{"compound": "Ti at the Σ5 (001) twist grain boundary in fcc Cu", "system": "one solute atom per 0.64 nm²", "method": "r2SCAN meta-GGA", "remark": "not checked against measurements", "solute segregation energy at the as-cleaved fracture surface, no redistribution to more stable sites, relative to a substitutional site in bulk Cu (negative means attraction to the surface) [eV]": 0.24}
{"compound": "hydroxylated (-111) face of monoclinic-phase HfO₂ bearing 2.3 terminal and 2.3 bridging OH groups per square nanometer", "system": "surface O atom (bonded to 3 Hf, and to Hf of the adsorbate; 1.3 Å below the adsorbate-free surface's top heavy atom) beside intact adsorbed HfF4, coverage 0.76 per nm²", "method": "PBEsol ΔSCF on r2SCAN+rVV10 geometries", "remark": "its lab check passed, but had no case like this", "oxygen 1s ionisation energy referred to the adsorbate-free surface's vacuum level after calibration against a single measured line [eV]": 535.41, "ΔBE(O 1s) vs. the substrate peak [eV]": 0.06}
{"compound": "H interstitial near the amorphous SiO₂/amorphous InGaZnO₄ interface", "system": "5.7 Å into the amorphous SiO2 from interface 1, bonded to 1 O at charge +1, bonded to 1 Si at charge -1", "method": "HSE06 hybrid DFT", "remark": "one site in one model; a metastable level; includes a wider rearrangement of the stack; its depth differs with its charge; this method missed its lab check", "0/-1 CTL referenced to the VBM of amorphous InGaZnO₄ [eV]": 2.26, "trap depth below the conduction band of amorphous InGaZnO₄, 0/-1 transition [eV]": 0.36, "0/-1 CTL referenced to the VBM of amorphous SiO₂ [eV]": 3.02, "trap depth below the conduction band of amorphous SiO₂, 0/-1 transition [eV]": 4.45}
{"compound": "gas-phase ion-pair formation e⁻ + CF2=CFCH=CH2 → CH2CHCCF2⁺ + F⁻ + e⁻", "system": "parent molecule: 1,1,2-trifluoro-1,3-butadiene", "method": "ωB97M-V//ωB97X-D3(BJ)", "remark": "not checked against measurements", "thermochemical onset at 0 K [eV]": 10.00}
{"compound": "a-InGaZnO₄", "system": "Ga atom (neighbours O at 1.79, 1.85 and 1.86 Å; H at 1.61 Å; nearest metal Zn at 2.97 Å; 1.61 Å from the defect) at an O vacancy holding one H (charge +1; as H on metal; the missing O was bonded to 2 Ga and 1 Zn; nearest metals Ga at 1.8 Å, Zn at 2.0 Å, Ga at 2.8 Å, In at 2.9 Å and In at 3.4 Å)", "method": "LAK on r2SCAN geometries", "remark": "such values missed their lab check; a learned potential made the glass; includes a lasting rearrangement of the glass", "⁷¹Ga quadrupole coupling constant (C_Q) [MHz]": -13.1, "ηQ": 0.06}
{"compound": "the reaction Ni(CO)4(g) + Si2H6(g) → NiSi2(s) + 4 CO(g) + 3 H2(g)", "method": "RPBE//rev-vdW-DF2", "remark": "this method missed its lab check, putting depositions too far uphill", "reaction energy without zero-point or thermal corrections [eV]": 1.58, "Gibbs free energy of reaction at 200 °C and 1 bar partial pressure of each gas [eV]": -1.57, "Gibbs free energy of reaction at 300 °C and 1 bar partial pressure of each gas [eV]": -2.17, "Gibbs free energy of reaction at 400 °C and 1 bar partial pressure of each gas [eV]": -2.76}
{"compound": "β-Si₃N₄(0001) slab terminated by 6.0 NH₂ and 6.0 NH per square nanometer of surface", "system": "N atom (in NH; bonded to H, and to N and Si of the surface) of reacted NH (turned into H3N2 (with NH2 from the slab, on Si)), coverage 0.67 per nm²", "method": "HSE06 ΔSCF on r2SCAN+rVV10 geometries", "remark": "its lab check passed, but had no case like this; other products may be lower", "nitrogen 1s ionisation energy referred to the adsorbate-free surface's vacuum level after calibration against a single measured line [eV]": 402.73, "ΔBE(N 1s) vs. the substrate peak [eV]": 2.30}
{"compound": "Ta(NH₂)Cl₂/ε-TaN(10-11) (N-terminated surface)", "method": "rev-vdW-DF2", "longest intra-adsorbate N-H bond length [Å]": 1.03}
{"compound": "anatase TiO2", "space_group": "I41/amd", "system": "N on O's site next to Y on Ti's site, charge +1, C1 symmetry, local vibrational mode: the only one, mainly a stretch of O-N", "method": "PBEsol at r2SCAN's lattice", "remark": "its lab check passed, but had no case like this", "ν_harm [cm⁻¹]": 1150}
{"compound": "otherwise bare In₂O₃(111) slab in the bixbyite structure carrying 3.4 adsorbed HCl per nm²", "system": "1.78 nm² cell", "method": "r2SCAN+rVV10", "remark": "from a provisional projection", "average Cl–In ICOHP of added Cl bonded to 2 In [eV]": -2.97, "mean Cl-In bond order (ICOBI) for added Cl bonded to 2 In": 0.41}
{"compound": "LaRuGe₃ (lanthanum ruthenium germanide)", "space_group": "#107", "system": "r2SCAN structure", "method": "r2SCAN+SOC + Boltzmann transport with a constant relaxation time", "remark": "the same calculation in r2SCAN missed its lab check on Hall coefficients for a constant mean free path", "low-field Hall coefficient R0 for H ∥ a at T = 295 K [×10⁻¹⁰ m³/C]": 2.31, "initial slope dρ_H/dB of the ordinary Hall resistivity at 295 K for B ∥ c (negative if electron-like) [×10⁻¹⁰ m³/C]": 3.59, "low-field ordinary Hall constant at 295 K, averaged over field directions (positive if hole-like) [×10⁻¹⁰ m³/C]": 2.74}
{"compound": "formation of RhH(CH₃O)Cl(PF₃)₂ from RhCl(PF₃)₂ and CH₃OH by gas-phase oxidative addition", "method": "transition-state theory with Eckart tunneling on r2SCAN-D4//ωB97X-D3(BJ)", "remark": "the same calculation in ωB97M-V missed its lab check on rates; may be far slower at low pressure", "log10(k∞/cm³ molecule⁻¹ s⁻¹) at 100 °C": -20.0, "log10(k∞/cm³ molecule⁻¹ s⁻¹) at 200 °C": -18.9, "log10(k∞/cm³ molecule⁻¹ s⁻¹) at 300 °C": -18.1, "log10(k∞/cm³ molecule⁻¹ s⁻¹) at 400 °C": -17.5}